Simulation summary

We ran HSE06 on As substituting for Ge in CaMgGe (Pnma) (1 in 8) and found that its theoretical widest gap near the Fermi level is 0.299 eV and its theoretical gap between filled and empty levels is 0.000 eV.